First-principles data

Calculations on Mn(Ga) in InGaZnO4 in P2/m, monoclinic (spin-2 center with charge 0 and pseudo-Cs symmetry, Ga/Zn row-ordered model) with PBEsol on HSE06 geometries yield a summed spin population Σρ(Ga) of 0.03 electrons, a summed spin population Σρ(In) of 0.01 electrons, a summed spin population Σρ(Mn) of 3.60 electrons, a summed spin population Σρ(O) of 0.33 electrons and a summed spin population Σρ(Zn) of 0.04 electrons.
Calculations on the v(Ga)–H(i) center in wurtzite GaN in P6_3mc, hexagonal (-1 charge state, S = 1/2, symmetry close to C1) with PBEsol on HSE06 geometries yield a summed spin population Σρ(Ga) of 0.01 electrons, a summed spin population Σρ(H) of 0.00 electrons and a summed spin population Σρ(N) of 0.99 electrons.